| compound | space group | system | functional | result |
|---|---|---|---|---|
| ordered CaSe0.5S0.5 | #59 | - | evGW0 | calculated band gap 4.71 eV |
| Sr3Cu3Mn2O4Se3 | Pm | element: Cu, temperature: 600, vacancies: 0 | PET-OMat corrected by r²SCAN, by classical dynamics | log tracer diffusion coefficient of Cu (or its upper limit) at 600 K in the perfect crystal -5.29 log₁₀ of cm²/s; activation energy of Cu's diffusion in the perfect crystal, in dynamics under a potential corrected by DFT 0.18 eV |
| Ti2BiAs | #194 | - | r2SCAN meta-GGA | density 7.91 g/cm³; cohesive energy 4.31 eV/atom; states at Fermi level 0.394 per eV per atom |
| BeAl2SiN4 | #31 | - | r²SCAN, without spin-orbit coupling, over all directions | mean electron effective mass 0.55 m_e |
| (10-1)-oriented Cu2(SeO2)(SeO4)2 surface | #1 | - | r²SCAN+U+rVV10 | surface energy 0.19 J/m2 |
| (011)-oriented CuP15 surface | #14 | - | r2SCAN meta-GGA | surface energy 0.09 J/m2 |
| (001)-oriented V7Ir surface | #139 | - | r2SCAN meta-GGA | surface energy 3.17 J/m2 |
| alpha-LiFeO2-type LiInO2 | - | - | r²SCAN+rVV10 | density 5.94 g/cm³; cohesive energy 4.49 eV/atom |
| Sr3LaAs2Te | #5 | - | r2SCAN meta-GGA | density 5.10 g/cm³; energy above competing phases 82 meV/atom; cohesive energy 3.99 eV/atom |
| CuTcO4 | #88 | - | r²SCAN+U | calculated least direct gap 0.87 eV |
| BiSc2SbO8 | #8 | - | G0W0@r²SCAN | calculated band gap by G0W0 2.22 eV |
| VSiO3 | C2/c | - | r²SCAN+U | density 4.01 g/cm³; energy above competing phases 19 meV/atom |